formula	theory	remark	total thermal conductivity at 300 K [W/(m K)]	electronic thermal conductivity κ_e at T = 300 K [W/(m K)]	lattice component of the thermal conductivity at 300 K [W/(m K)]
a-Mo38Ni10Ta52	r2SCAN	a learned potential made the glass; some cells are partly ordered; this method failed its lab check	6.26	5.70	0.56
a-Cu67W33	r2SCAN	a learned potential made the glass; the alloy has partly unmixed; some cells are partly ordered; this method failed its lab check	6.11	5.42	0.68
a-Al25Hf15Si15W45	r2SCAN	a learned potential made the glass; some cells are partly ordered; this method failed its lab check	3.99	3.59	0.40
melt-quenched amorphous Mo58N33Ti9	r2SCAN	a learned potential made the glass; some cells are partly ordered; this method failed its lab check	4.60	3.91	0.69
amorphous Ta51Cu27N22	r2SCAN	a learned potential made the glass; this method failed its lab check	3.98	3.49	0.50
amorphous W65Si29Al6	r2SCAN	a learned potential made the glass; some cells are partly ordered; this method failed its lab check	4.43	3.96	0.48
amorphous Zr64Cu36	r2SCAN	a learned potential made the glass; this method failed its lab check	5.10	4.46	0.64